First-principles data

Q: What does SevenNet-0 (machine-learned potential) give for WAlB3 (Cm)?
A: The bulk modulus is 221 GPa.